Fe14CoCd [Cmmm] by PBEsol => density of states within about 0.4 eV of the Fermi level 0.931 states/eV per atom, spin polarisation near the Fermi level 12.16 %, largest spin moment on one atom 2.376 μB
Hf3Sn [P63/mmc, hexagonal] by r²SCAN (remark: doubtful: the cell is unstable against strain in DFT) => elastic constant C11 105.8 GPa, elastic constant C12 183.0 GPa, elastic constant C13 70.99 GPa, elastic constant C33 218.7 GPa, elastic constant C44 44.73 GPa
Y5O [R-3m, rhombohedral] by PBEsol => lowest optical phonon at the zone centre (negative if imaginary) 35.75 cm⁻¹
Ge2MnSe4 [C2/m, monoclinic], parallel magnetic moments by r2SCAN+rVV10 => largest spin moment on one atom 3.689 μB
Cu3BiSe4 [I-42m, tetragonal] by r²SCAN => lattice constant a 5.735 Å, lattice constant c 11.38 Å, density 6.350 g/cm³, mean distance to the nearest neighbour 2.439 Å
Be2Ge2P3Sb [C2] by LDA (remark: doubtful: the gap is so narrow that the bands may be inverted) => mean electron mass 0.31 electron masses
Hf3Ti3GeSi2 [P-62m, hexagonal] by HSE06 => elastic constant C33 206.5 GPa, elastic constant C44 123.2 GPa, Poisson's ratio (Hill average) 0.234, longitudinal speed of sound in a polycrystal 5.737 km/s, transverse speed of sound in a polycrystal 3.380 km/s, elastic Debye temperature 431.4 K
Mn4Fe4Ni [I4/mmm] by MACE-MPA-0 (machine-learned potential) => shear modulus (Hill average) 60.20 GPa, Young's modulus (Hill average) 147.8 GPa, elastic constant C11 127.0 GPa, elastic constant C12 80.96 GPa, elastic constant C13 78.13 GPa, elastic constant C33 97.56 GPa
CrTiNbN3 [P3m1, trigonal], (10-10) biaxial strain, ε = +0.75% by SevenNet-0 (machine-learned potential) => energy relative to the unstrained cell 0.547 meV/atom, mean in-plane stress, positive in tension 1.265 GPa
CI4 [I-42m, tetragonal] by rVV10 => median energy of the optical transitions 4.150 eV
GaFe [P4/mmm], on the lattice of PtFe by LDA => net moment 0.00 μB per atom
Zr2FeIn [P4/mmm, tetragonal] by PBEsol+SOC => density of states within about 0.2 eV of the Fermi level 0.774 states/eV per atom, largest spin moment on one atom 1.088 μB, largest orbital moment on one atom, in size 0.026 μB
Ni7Pt2 [P-62m, hexagonal] by r²SCAN => volume 12.0 Å³ per atom
SnGeSeTe [R-3m, rhombohedral], 38% unlike-species pairs, R-3m ordering by PBEsol => energy of formation -0.25 eV per atom
Sr4As2O [I4mm, tetragonal] by HSE06 => computed smallest direct gap 1.894 eV
Ba2Hg4Si3GeO14 [Pm, monoclinic] by r²SCAN => mean electron mass 0.42 electron masses